Simulation summary

Formula & Space group & Case & Functional & Remark & Result \\
\hline
ferroelectric Pca2_1 Hf0.5Zr0.5O2(001) film sandwiched between Mo(110) electrodes under short-circuit conditions & - & 8 cation planes thick, ordered alloy, bcc Mo strained to fit the film, abrupt single-domain model, polarization counted from cubic fluorite, with 1 O added for each outermost cation at its top interface, polarized toward the top interface & LDA on r²SCAN+rVV10 geometries & not checked against measurements & top-contact Schottky barrier for electrons minus that of the stoichiometric contact 0.08 eV \\
F migration along the Σ5 (310)[001] symmetric tilt grain boundary in fcc Rh & - & - & RPBE & the same calculation in r2SCAN missed its lab check & Ea along [001], with any defect formation energy included 1.40 eV; Ea along [1-30], with any defect formation energy included 0.93 eV; minimum activation energy over directions, referenced to bulk diffusion -1.39 eV; activation energy in the easiest direction minus the bulk value, plus the segregation energy -2.71 eV \\
4H-SiC(0001) surface with 1 ML OH (one per outermost Si atom) & - & ordered monolayer of the aminosilane C15H35NSi (O-H* + R-SiMe2(NMe2) → O-SiMe2R* + HNMe2, R = undecyl), areal density 2.04 nm⁻², 1-molecule supercell & r²SCAN+rVV10 on rev-vdW-DF2 geometries & not checked against measurements; on the hexagonally stacked one of this polytype's two terraces & energy of reaction per attached molecule starting from the unfunctionalised substrate and the gas (negative if downhill) -1.05 eV \\
the intermediate in the aqueous cleavage of the Si-O bond of Si(OH)2F-OH by HO2⁻ (keeping its O-O bond) & - & 3 further explicit waters, etchant at 1 mol/L, associative path; at this point: adduct & ωB97M-V/SMD//B3LYP-D4 & - & Wiberg bond order (WBO) of the silicon–oxygen bond to the leaving group 0.69; IAO net charge q(Si) of the central atom 1.90 e; q_IAO(leaving O) -0.94 e \\
IrSi & #62 & structure type MnP, b < a < c, shear plane (001), shear direction [010], all other σij = 0 & PBEsol & - & Cauchy shear stress τ under 1.4% shear deformation 1.76 GPa; Cauchy shear stress τ under 3.5% shear deformation 4.37 GPa; Cauchy shear stress τ under 7% shear deformation 8.58 GPa; Cauchy shear stress τ under 8.8% shear deformation 10.5 GPa; Cauchy shear stress τ under 10.5% shear deformation 12.3 GPa; Cauchy shear stress τ under 11.3% shear deformation 12.9 GPa \\
gaseous Mo(CO)(PH3) & - & name: carbonyl(phosphine)molybdenum & binary-encounter-Bethe (BEB) theory on G0W0 levels//ωB97X-D3(BJ) & not checked against measurements; a ground state's spin is unsure & ⟨σ_ion v⟩ for Maxwellian electrons at kT_e = 2 eV 2.6e-15 m³/s; ⟨σ_ion v⟩ for Maxwellian electrons at kT_e = 3 eV 1.1e-14 m³/s; ⟨σ_ion v⟩ for Maxwellian electrons at kT_e = 5 eV 4.5e-14 m³/s; ⟨σ_ion v⟩ for Maxwellian electrons at kT_e = 10 eV 1.6e-13 m³/s \\
SiO2(0001) (α-quartz, 9.7 F per nm²) after adsorbing 4.2 HF per nm² & - & surface area of 1.44 nm² per cell & r²SCAN+rVV10 & a rebuilt layer, which a real surface needn't reach & average Bader charge, before surface modification, on surface Si atoms that receive 1 added F 3.37 e; q_Si from Bader analysis, averaged over surface Si with 1 bonded added F, after modification 3.38 e; mean Si–O back-bond length before modification, for back bonds that stay intact, surface Si bonded to 1 of the added F 1.612 Å; average length of the unbroken Si–O back bonds after surface modification, for surface Si atoms with 1 added F attached 1.603 Å \\
cubic ZnS & - & argon interstitial (Ar_i) & DD-RSH-CAM & the carriers may be the host's own; a lower state may be missing; this method missed its lab check & highest stable defect charge state 2 e; minimum stable charge q_min 0.00 e \\
amorphous indium gallium zinc oxide with an atomic ratio of In:Ga:Zn = 1:4:1 & - & O atom (bonded to 1 In and 2 Ga at 1.85 to 2.13 Å), undefected host, quenched structure no. 4 & HSE06 on r²SCAN geometries & such values missed their lab check; a learned potential made the glass & ¹⁷O QCC (C_Q) 5.73 MHz \\
solid C10H24B2N4 (SMILES CN(C)B(C#CB(N(C)C)N(C)C)N(C)C) & - & crystalline molecular solid, P-1 symmetry, primitive-cell Z = 4 & rev-vdW-DF2 & - & average B–C bond length 1.543 Å; average B–N bond length 1.434 Å; closest intermolecular B···H contact 2.80 Å; closest intermolecular C···H contact 2.67 Å; closest intermolecular H···H contact 2.22 Å \\
surface reaction Si3H8_ad → SiH3SiH2SiH2_ad + H_ad on Si-terminated TaSi2(10-12) in the presence of 15.7 coadsorbed F per nm² & - & in-plane cell area 1.53 nm² & harmonic transition-state theory on r²SCAN+rVV10//rev-vdW-DF2 & the same calculation in rev-vdW-DF2 missed its lab check on clean surfaces' barriers; the surface itself rearranges; the layer rearranges into a lower form than its reference; an adsorbed state may be short-lived; it may split as it lands; the layer has a lower arrangement that the search missed; counts from the reactant's rearranged layer; the search may have missed a lower arrangement of the layer; may include a further rebuilding of the surface & log10 of the forward rate constant in s⁻¹ at 200 °C 2.7; log10 of the forward rate constant in s⁻¹ at 300 °C 4.4; log10 of the forward rate constant in s⁻¹ at 400 °C 5.6 \\
sapphire (Al2O3) & - & lanthanum–zinc defect pair (LaAl–ZnAl), charge 0, spin 1/2, about C1 symmetry, nucleus: Al with 6 O at 1.80 to 1.98 Å, 1.97 Å from the atom with the most spin & r²SCAN on HSE06 geometries & the isotropic part lacks core polarization & ²⁷Al isotropic hyperfine coupling constant -12.9 MHz; ²⁷Al anisotropic hyperfine constant b (A∥ = a + 2b) 0.62 MHz \\
MoSi2 & #139 & decohesion at a (001) layer of hafnium atoms substituting for molybdenum, C11b structure, 2.44 Hf per nm² or 1 per 4 primitive cells of the plane, charge-neutral cell, cleaved between atomic planes 1.33 Å apart, Si-terminated on both sides & r2SCAN & - & unrelaxed E_sep (opening δ = 2.2 Å) 4.410 J/m^2; rigid separation energy in the large-separation limit 4.766 J/m^2 \\
SiCO glass without hydrogen (carbon content 9 at.%, represented by Si42C10O64) & - & reaction Si-C + HBr → Si-Br + H-C of one molecule with one Si-C bond, at one 1.97 Å bond picked for a low transition state, with the attacked Si bonded to 2 O and 2 C, and the leaving C to 4 Si at angles of 84°, 104° and 129° to the bond, in the product & r²SCAN+rVV10 & the glass is a bond-switching model & Si–C distance for the scissile bond (attacked to departing atom) 3.10 Å; distance between the attacked Si and the Br of the molecule 2.35 Å; distance between the Br of the molecule and the transferred H 2.19 Å; distance between the leaving C and the transferred H 1.10 Å \\
otherwise H-covered Si(001)-2×1 & - & reaction Si(SiH3)4(g) → Si(SiH3)3* + SiH3* (dissociative adsorption) at the two atoms of one dimer (bare Si and bare Si), 2.36 nm² cell & r²SCAN+rVV10 & - & zero-point energy correction to the activation barrier from the adsorbed state -0.03 eV; ΔZPE‡ relative to the separated reactants -0.02 eV; ZPE correction to E_ads (before reaction) 0.00 eV; zero-point-energy change from the separated reactants to the product 0.02 eV \\
adsorbed SiH2Cl on tetragonal WSi2(112) (Si termination, 6.4 Br/nm² preadsorbed) & - & in-plane cell area 1.24 nm² & optB88-vdW//rev-vdW-DF2 & the same calculation in rev-vdW-DF2 missed its lab check on clean surfaces; the surface itself rearranges; the layer rearranges into a higher form than its reference, and a lower one may exist; the layer has a lower arrangement that the search missed & formation energy taking SiH4(g), HCl(g) and H2(g) as reference states -1.10 eV; change in adsorption energy relative to the clean surface (positive = weaker binding) 0.66 eV \\
the aqueous oxidation of the Si-Si bond of SiH(SiH3)(OH)-SiH3 (a cluster model of silicon) by H2O2 with F⁻ & - & 3 further explicit waters, etchant at 1 mol/L, its parts already together, multistep oxidation & ωB97M-V/C-PCM//B3LYP-D4 & this method missed its lab check; the change with temperature is unreliable & log10 of the pseudo-first-order Eyring rate constant per bond in s⁻¹ at 80 °C and 1 mol/L preassociated etchant 1.6 \\
AlN(10-10) with every surface Al capped by one NH2 and every surface N by one H & - & reaction N-H* + SiH2(NEt2)2 → N-SiH2(NEt2)* + HNEt2 (first ligand exchange), in-plane supercell area of 0.93 nm² & r²SCAN+rVV10 & not checked against measurements & adsorption energy E_ads of the reactant (negative = exothermic) -0.79 eV; energy of reaction ΔEr (reactants and products both separated) -0.29 eV; energy of the separated products relative to the separated reactants for the best site identified -0.51 eV; energy change on going from infinitely separated reactants to surface-bound products, before any desorb -0.83 eV; energy required to desorb the gaseous product 0.54 eV \\
HCHO on CO/Ru(0001) at a precoverage of 9.8 CO/nm² & - & in-plane cell area 1.02 nm² & rev-vdW-DF2 & this method missed its lab check on clean surfaces & binding energy to the surface (negative if bound) -1.13 eV; change in adsorption energy relative to the clean surface (positive = weaker binding) 0.26 eV \\
interfacial Si dangling bond with two Si and one Ge neighbours at SiO2 on Si0.75Ge0.25(110) coherently strained to Si & - & 0.8 Å into the Si0.75Ge0.25 from interface 2, total charge 0, reaction: Si• + HF → Si-F + H & HISS + transition-state theory with a kT/h prefactor & one path at one site in one model; the released atom ends up bonded, not free; not checked against measurements & log10 kf (kf in s⁻¹, ZPE-corrected) at 125 °C -4.2; log10 kf (kf in s⁻¹, ZPE-corrected) at 400 °C 3.0; log10 k_−1 (k_−1 in s⁻¹, reverse step, ZPE-corrected) at 125 °C -3.7; log10 k_−1 (k_−1 in s⁻¹, reverse step, ZPE-corrected) at 400 °C 3.3 \\
Ni adatom on Mo(100) & - & - & PBEsol & the same calculation in r2SCAN+rVV10 missed its lab check on metal adatoms & adatom binding energy relative to the free atom (negative = bound) -5.663 eV \\
amorphous In-Ga-Zn oxide (In:Ga:Zn = 1:1:4) & - & O atom (bonded to 1 In, 1 Ga and 2 Zn; 3.68 Å from the defect) at an O vacancy (charge 0; the missing O was bonded to 1 Ga and 2 Zn; nearest metals Ga at 1.5 Å, Zn at 1.7 Å, Zn at 2.2 Å, Zn at 3.1 Å and Zn at 3.2 Å) & HSE06 on r²SCAN geometries & such values missed their lab check; a learned potential made the glass & ¹⁷O QCC (C_Q) 2.99 MHz \\
anatase-type TiO2 with Ti-site co-doping by 1 Mg and 2 Sb per 16 formula units & - & lowest-energy arrangement identified, zero stress, space group C2, ideal anatase setting with a ≤ b, monodomain, clamped (constant-strain) response at 0 K & LDA & the same calculation in r2SCAN+rVV10 missed its lab check & ⟨εs⟩ 34.6; static dielectric constant ε0 in the a direction 41.0; static permittivity εb 41.0; static permittivity parallel to the c axis 21.9 \\
SiH3SiH* dissociation into SiH3* + SiH* on ScSi(010) with a mixed Sc/Si termination (c < a < b) & - & - & harmonic transition-state theory on RPBE//rev-vdW-DF2 & the saddle has no imaginary mode on a rigid slab & log10 of the forward rate constant in s⁻¹ at 200 °C 9.3; log10 of the forward rate constant in s⁻¹ at 300 °C 9.9; log10 of the forward rate constant in s⁻¹ at 400 °C 10.4; log₁₀(k_−1/s⁻¹), reverse step, per site with θ = 1 for each reacting adsorbate, T = 300 °C 4.4 \\